Computed values

According to r2SCAN, orthorhombic Rh2SiSb in No. 26 has an E_f of -0.63 eV per atom. According to r2SCAN, monoclinic Ba3Pt2Zn4 in No. 12 has an E_f of -0.52 eV per atom. According to r2SCAN, rhombohedral Rb2CrMoN4 in No. 146 has an E_f of -0.58 eV per atom. At the r2SCAN level, tetragonal Pt12AgGa3 in No. 123 shows an E_f of -0.33 eV per atom. At the r2SCAN level, tetragonal Zr4RhCu in No. 123 shows an E_f of -0.35 eV per atom. At the r2SCAN level, Fe3Pd13 in Amm2 shows an E_f of -0.13 eV per atom. At the r2SCAN level, tetragonal Pd12Al3Sb in No. 123 shows an E_f of -0.55 eV per atom. According to r2SCAN+rVV10, cubic Cr4GeTe8 in No. 216 has an E_f of -0.34 eV per atom. At the r2SCAN level, orthorhombic InTaO4 in No. 60 shows an E_f of -2.53 eV per atom. At the r2SCAN level, tetragonal Pr5Ga3 in No. 130 shows an E_f of -0.54 eV per atom. At the r2SCAN level, Sr6PtAu2 in P21/c shows an E_f of -0.62 eV per atom. According to r2SCAN, trigonal MnTi3S6 in No. 163 has an E_f of -1.51 eV per atom. At the r2SCAN level, monoclinic NaAu2F7 in No. 15 shows an E_f of -1.59 eV per atom. At the r2SCAN level, trigonal TlPaTeO6 in No. 163 shows an E_f of -2.01 eV per atom. At the r2SCAN+U level, orthorhombic Eu3FeO6 in No. 36 shows an E_f of -2.87 eV per atom. According to r2SCAN+rVV10, triclinic RbKSiOSeS in No. 2 has an E_f of -1.73 eV per atom.